Q: What does HSE06 give for a defect pair of nitrogen substituting for oxygen and lanthanum substituting for zirconium (NO–LaZr) in monoclinic ZrO2 (space group P21/c, No. 14) (charge +3, spin 1/2, on the O site with 3 Zr at a mean 2.09 Å, about C1 symmetry, nucleus: O with 4 Zr at 2.11 to 2.29 Å, 2.56 Å from the atom with the most spin)?
A: The ¹⁷O principal hyperfine coupling constant (smallest in magnitude) is -6.30 MHz, the principal component of A(¹⁷O) with the second-largest magnitude is -6.36 MHz, the ¹⁷O principal hyperfine coupling constant (largest in magnitude) is -15.2 MHz and the core contribution to the ¹⁷O Fermi contact term is 2.05 MHz.

Task: estimate the HSE06 result for a defect pair of an interstitial copper atom and nitrogen substituting for oxygen (Cu_i–N_O) in α-Al2O3 (space group R-3c, No. 167) (charge +3, spin 3/2, about C1 symmetry, nucleus: O with 4 Al at 1.90 to 2.12 Å and 1 Cu at 1.91 Å, 2.73 Å from the atom with the most spin).
Answer: ¹⁷O principal hyperfine coupling constant (smallest in magnitude) -3.31 MHz, principal component of A(¹⁷O) with the second-largest magnitude -3.69 MHz, ¹⁷O principal hyperfine coupling constant (largest in magnitude) -35.5 MHz and core contribution to the ¹⁷O Fermi contact term 8.51 MHz